optB88-vdW predicts that a (111) slab of Cu3Au-type Pt3Zn (film 8.9 angstroms in thickness) has a density of states within about 0.2 eV of the Fermi level of 0.911 states/eV per atom.

DFT-HSE06 predicts that a (11-20) slab of CsRbClI (R3m) (film 10.2 angstroms in thickness) has a theoretical band gap of 4.5 eV.

PW91 predicts that La4HfTi3O14 (R-3m) (remark: doubtful) has a hole mass (harmonic mean over directions) of 0.684 m_e.

PBE+rVV10L gives a (100) film of MnAlGe (about 10 Å thick, with Fe for the outermost Mn) a density of states within about 0.2 eV of the Fermi level of 0.537 states/eV per atom, a spin polarisation near the Fermi level of -19.08 % and a largest spin moment on one atom of 2.353 μB.